Formula; System; Functional; Remark; Rh-C bond length in the transition state (breaking bond) [Å]; Absolute value of the transition-state imaginary frequency, frozen slab [cm-1]; net charge on the adsorbate at the saddle point (Bader partitioning) [e]; Zero-point energy correction to the forward activation energy [eV]
the reaction Rh(Me-amd)(CO)2* → Rh(Me-amd)(CO)* + CO* on Rh(111) precovered with 10.2 Si per nm²; 1.57 nm² cell, Me-amd: N,N'-dimethylacetamidinate; rev-vdW-DF2; the barrier may be too high, as the path starts above the reactants' lowest state; 2.83; 107; -1.62; -0.03